Simulation summary

We ran r2SCAN meta-GGA on TiSnTe4 in Imma and found that its density of states within about 0.4 eV of the Fermi energy is 0.498 states/eV per atom. When monoclinic B$_{5}$AlN$_{4}$P$_{2}$ in Cm is calculated with LAK, the density of states within about 0.4 eV of the Fermi energy is 0.105 states/eV per atom.